Computed values

- Ti4NiC2 (space group No. 63): DFT (r2SCAN) mean ε2 over 800–2500 nm (interband only, no Drude term) 36
- La3Pd2Sn3 (space group No. 63): DFT (r2SCAN) mean ε2 over 800–2500 nm (interband only, no Drude term) 27
- AcOs2Si2 (space group No. 139): DFT (r2SCAN) mean ε2 over 800–2500 nm (interband only, no Drude term) 20
- Ta4GaAlB2 (space group No. 187): DFT (r2SCAN) mean ε2 over 800–2500 nm (interband only, no Drude term) 25